compound; functional; remark; thermochemical threshold at 0 K [eV]
the gas-phase dissociative ionization e⁻ + SiEt(NMe2) → Si(NMe2)⁺ + C2H5 + 2 e⁻; CCSD(T)//ωB97X-D3(BJ); not checked against measurements; 9.29
gas-phase dissociative electron attachment e⁻ + ZnPh → Zn + Ph⁻; r²SCAN-D4//ωB97X-D3(BJ); not checked against measurements; 0.21